First-principles data

Task: estimate the DFT (r2SCAN) result for v_{Y}× in Rh2 Te2 Y7 [Imm2] (Y-rich).
Answer: E_f 1.93 eV

Task: estimate the r²SCAN+rVV10 result for a neutral Sn vacancy in K8Sr8PbSn7HCl38F [P1] (Sn-rich).
Answer: E_f 0.16 eV

Q: What does r²SCAN+rVV10 give for a neutral Al vacancy in AlTe [C2/m] (Al-rich)?
A: The E_f is 0.82 eV.

Task: estimate the DFT (r2SCAN) result for v_{O}× in Bi3 Co3 O11 [Pn3̄] (O-rich).
Answer: E_f 0.64 eV

Task: estimate the DFT (r2SCAN) result for v_{O}× in ordered Cd₀.₅Zn₀.₅O [P3m1] (O-rich).
Answer: E_f 2.27 eV

Q: What does DFT (r2SCAN) give for v_{O}× in As1 O5 Ta1 [P2₁/c] (O-rich)?
A: The E_f is 2.39 eV.

Q: What does DFT (r2SCAN) give for v_{Zr}× in Ba3 Nb2 O12 Sr1 Zr2 [P3̄] (Zr-rich)?
A: The E_f is 2.16 eV.

Task: estimate the r²SCAN+rVV10 result for v_{Bi}× in Ba4 Bi2 S7 [R3̄m] (Bi-rich).
Answer: E_f 2.36 eV

Q: What does DFT (r2SCAN) give for v_{Al}× in Al15 Cu5 Li12 Mg1 S25 Se7 [P1] (Al-rich)?
A: The E_f is 3.76 eV.

Q: What does DFT (r2SCAN) give for v_{O}× in corundum-type indium(III) oxide [R3̄c] (O-rich)?
A: The E_f is 4.19 eV.

Q: What does DFT (r2SCAN) give for v_{O}× in pyrochlore Y₂Mn₂O₇ (O-rich)?
A: The E_f is 3.22 eV.

Q: What does r²SCAN+rVV10 give for a neutral Se vacancy in La3AsSe3 [R3c] (Se-rich)?
A: The E_f is 4.38 eV.

Task: estimate the DFT (r2SCAN) result for v_{Si}× in α-pentatantalum trisilicide [I4/mcm] (Si-rich).
Answer: E_f 2.31 eV

Task: estimate the DFT (r2SCAN) result for v_{Cu}× in Ba1 Cu1 In1 S3 [Cmcm] (Cu-rich).
Answer: E_f 0.38 eV

Task: estimate the DFT (r2SCAN) result for v_{Ga}× in B2 Ga1 Mo1 W1 [Pmmn] (Ga-rich).
Answer: E_f 0.00 eV

Q: What does DFT (r2SCAN) give for a neutral Mn vacancy in GdMnBi2 [P4/nmm] (Mn-rich)?
A: The E_f is 0.23 eV.

Task: estimate the DFT (r2SCAN) result for v_{Se}× in Al1 Na1 Sb2 Se2 Sr3 [P2/m] (Se-rich).
Answer: E_f 5.11 eV

Task: estimate the hybrid DFT (HSE06) result for v_{O}× in gadolinium pyrogermanate (Gd₂Ge₂O₇) [P4₁2₁2] (O-rich).
Answer: E_f 3.80 eV

Q: What does DFT (r2SCAN) give for v_{S}× in Ca16 Ni1 S15 [Im3̄m] (S-rich)?
A: The E_f is 5.24 eV.

Q: What does DFT (r2SCAN) give for a neutral N vacancy in Li4MgZr3N6 [R-3m] (N-rich)?
A: The E_f is 4.09 eV.

Task: estimate the DFT (r2SCAN) result for v_{O}× in Cd2 Hf1 O6 Si1 [P2₁/c] (O-rich).
Answer: E_f 5.32 eV

Q: What does DFT (r2SCAN) give for v_{N}× in N48 Os1 W7 Zr24 [Cm] (N-rich)?
A: The E_f is 0.72 eV.

Q: What does r²SCAN+rVV10 give for v_{Hg}× in ordered Mg₀.₅Hg₀.₅Te [P3m1] (Hg-rich)?
A: The E_f is 1.81 eV.

Q: What does DFT (r2SCAN) give for v_{N}× in Ba2 Ce1 N6 Ti2 Y1 [P1̄] (N-rich)?
A: The E_f is 4.12 eV.